Calculated properties

When the (11-20) surface of Al2NP (space group R3m) (8.7 Å film) is calculated with LDA, the ionization potential is 5.15 eV.
We ran HSE12s on the (1 0 0) surface plane of Cs2SnCl2I2 (space group I4/mmm, no. 139) (slab thickness = 13.8 Å) and found that its ionization potential is 5.11 eV.
We ran HSE06+D3(BJ) on an atomically thin sheet of PtSn2Nb2S10 (space group Cm, no. 8) (1-layer-thick film) and found that its ionization potential is 5.93 eV.
We ran r²SCAN on the (1 1 0) surface plane of Be2SeTe (space group I-42d, no. 122) (slab thickness = 5.7 Å) and found that its ionization potential is 5.96 eV.
We ran GGA-PBEsol on a (10-10) film of PbSnS2 (about 8 Å thick ({211} on the underlying cubic axes)) and found that its ionization potential is 4.43 eV.
When the (1 0 0) surface plane of KCaAs (space group P4/nmm, no. 129) (slab thickness = 7.6 Å) is calculated with LDA, the ionization potential is 3.70 eV.
When the (0 1 0) surface plane of Mg2Cd3Se2Te3 (space group Cm, no. 8) (slab thickness = 8.9 Å) is calculated with GGA-PBEsol, the ionization potential is 5.63 eV.
We ran r2SCAN+D3(BJ) on a sheet of Sc2Se3 (space group R-3m) (2 layers) and found that its ionization potential is 6.65 eV.
We ran HSE on the (0 0 1) surface plane of NiBi2O6 (space group P42/mnm, no. 136) (slab thickness = 4.9 Å) and found that its ionization potential is 5.73 eV.
We ran r²SCAN on the (1 0 0) surface plane of orthorhombic YInO3 (slab thickness = 11.6 Å) and found that its ionization potential is 6.08 eV.
We ran LDA on the (1 1 0) surface plane of Cs2RbFeF6 (space group Fm-3m, no. 225) (slab thickness = 6.5 Å) and found that its ionization potential is 5.15 eV.
When the (100) surface of Li2SrAsH (space group Cmcm) (4.2 Å film) is calculated with HISS, the ionization potential is 4.05 eV.
When the (100) surface of Sr4BiBr5 (space group C2/m) (9.2 Å film) is calculated with r²SCAN, the ionization potential is 3.52 eV.
When the (010) surface of AgZnGaS3 (space group Cm) (7.6 Å film) is calculated with LDA, the ionization potential is 6.06 eV.
When the (100) surface of Al2BAs3 (space group I-4m2) (3.8 Å film) is calculated with HSE, the ionization potential is 5.50 eV.
When the (11-20) surface plane of MgS2 (space group R-3m, no. 166) (slab thickness = 7.9 Å) is calculated with LDA, the ionization potential is 5.26 eV.